Task: estimate the LAK on r²SCAN geometries result for a Zn atom (bonded to 5 O at 2.01 to 2.24 Å) in Ga-Zn-O in the amorphous phase (Ga:Zn at. ratio 1:5) (quenched, defect-free, sample ID 3) (remark: such values missed their lab check; a learned potential made the glass).
Answer: quadrupole coupling C_Q of ⁶⁷Zn 9.2 MHz

Task: estimate the LAK on r²SCAN geometries result for a Zn atom (bonded to 4 O at 1.93 to 1.96 Å) in Ga-Zn-O in the amorphous phase (Ga:Zn at. ratio 1:2) (quenched, defect-free, sample ID 7) (remark: such values missed their lab check; a learned potential made the glass).
Answer: quadrupole coupling C_Q of ⁶⁷Zn 8.8 MHz

Task: estimate the HSE06 on r²SCAN geometries result for a Zn atom (bonded to 4 O; 3.43 Å from the defect) at interstitial H (charge -1; as H on metal; nearest metals Zn at 1.6 Å, Zn at 1.7 Å, Ga at 2.8 Å, Ga at 3.3 Å and Zn at 3.4 Å) in amorphous Ga-Zn oxide (Ga:Zn = 1:1) (remark: such values missed their lab check; a learned potential made the glass; usually not the lowest form at this charge; includes a lasting rearrangement of the glass; the sign means little, as η is near 1).
Answer: quadrupole coupling C_Q of ⁶⁷Zn -12.2 MHz

Q: What does HSE06 on r²SCAN geometries give for a Zn atom (bonded to 4 O; 3.48 Å from the defect) at interstitial H (charge -1; as a hydroxyl; nearest metals Zn at 2.4 Å, Ga at 2.4 Å, Ga at 2.6 Å, Ga at 2.8 Å and Zn at 3.1 Å) in amorphous In-Ga-Zn oxide (In:Ga:Zn = 1:3:6) (remark: such values missed their lab check; a learned potential made the glass; metals trap two of the electrons, and in HSE06 such forms are almost never as stable as charge +1)?
A: The quadrupole coupling C_Q of ⁶⁷Zn is -20.2 MHz.